DFT results

When a hafnium-on-tantalum substitution (HfTa) (site 2 of 2) in 6R-Se₂Ta (x_Hf = 25%) is calculated with r2SCAN+rVV10, the cell length a is 3.523 Å, the c-axis length is 38.05 Å, the average distance from the dopant site to its 6 nearest neighbors is 2.650 Å and the relative change in volume per atom is 3.397 %.

When a rhenium-on-manganese substitution (ReMn) in Ruddlesden–Popper Ca₃Mn₂O₇ [#36] (1/8 substitution) is calculated with r²SCAN (remark: not the ground state), the cell length a is 19.16 Å, the b lattice parameter is 5.355 Å, the c-axis length is 5.346 Å, the average distance from the dopant site to its 6 nearest neighbors is 1.898 Å and the relative change in volume per atom is 3.295 %.

When Co₂Sc₇Se₂ [#44] is calculated with r²SCAN, the cell length a is 3.569 Å, the b lattice parameter is 13.90 Å and the c-axis length is 8.622 Å.

When a tellurium-on-arsenic substitution (TeAs) (site 4 of 5) in AlAs₅Ga₇P₃ [#8] (1/10 substitution) is calculated with r²SCAN, the cell length a is 13.20 Å, the b lattice parameter is 3.989 Å, the c-axis length is 13.79 Å, the average distance from the dopant site to its 4 nearest neighbors is 2.678 Å and the relative change in volume per atom is 2.417 %.